DFT results

Compound, System, Method, Remark, Out-of-plane zero-field polarization of the structure in the film's middle (counted from cubic fluorite) [μC/cm²], Electric displacement field in the film's middle [μC/cm²], Out-of-plane strain in the film's middle (relative to the bulk at the same in-plane lattice) [%]
shorted capacitor of tetragonal (P42/nmc) Hf0.5Zr0.5O2 (100) between RuAl(110) electrodes, "8 cation planes thick, ordered alloy, clamped to the polar phase's lattice, pseudocubic indices, fourfold axis in the plane along the polar phase's long axis, CsCl-type RuAl strained to fit the film, abrupt single-domain model", r2SCAN+rVV10, not checked against measurements, 0.7, 0.8, 0.1